Calculated properties

According to DFT (LDA), Ag substituting for Hf in HfGeO4 in C2/c (1 in 4) (remark: doubtful: it includes the strain energy of another functional's geometry) has a substitutional energy of 14.14 eV.

According to hybrid DFT (HSE06), substitutional phosphorus on the selenium site (P_{Se}) (site 2 of 3) in Na2GeSe3 in No. 14 (1 in 12) has a substitutional energy of 2.40 eV.